Computed values

When monoclinic SrCa5S6 (C2/m) (at 300 K) is calculated with DFT-r2SCAN, the lattice thermal conductivity is 9.6 W/(m K), the isotopically pure lattice thermal conductivity is 9.9 W/(m K), the lattice thermal conductivity in 100 nm grains is 5.8 W/(m K), the lattice thermal diffusivity is 6.0 mm²/s, the isochoric heat capacity is 1.61 MJ/(m³ K) and the heat capacity weighted anharmonic linewidth percent of frequency is 0.78.